RbK2SbBr6 (space group R3) | HISS | computed width of the largest electronic gap close to E_F: 4.192 eV | computed occupied-unoccupied gap: 4.192 eV